Calculated properties

* rhombohedral sodium titanium disulfide in R$\bar{3}$m, no. 166: DFT (PBEsol) (remark: without LO-TO splitting) highest zone-center phonon frequency 397 cm⁻¹
* Zn7S4Se3 in R3m: PET-OMat-S (machine-learned potential) (remark: without LO-TO splitting) highest zone-center phonon frequency 319 cm⁻¹